[r²SCAN+rVV10 shifted to the HSE06 gap] Ag1 In5 Te8 (P-42m, No. 111): no(589 nm) = 3.39, index of refraction for c-polarized light (589 nm) = 3.70
[r²SCAN+rVV10 shifted to the HSE06 gap] Br10 O1 Re2 Tl3 (I4/mmm, No. 139): no(589 nm) = 2.67, index of refraction for c-polarized light (589 nm) = 3.14
[r²SCAN shifted to the HSE06 gap] Cu4 Li2 S3 (C2/m, No. 12): refractive index (589 nm, nearly ⊥ bc plane) = 2.79, refractive index along the b axis at 589 nm = 3.24, refractive index (589 nm, 8° from c) = 3.49
[r²SCAN shifted to the HSE06 gap] melilite-type Sr₂CuSi₂O₇: no(589 nm) = 1.68, index of refraction for c-polarized light (589 nm) = 1.64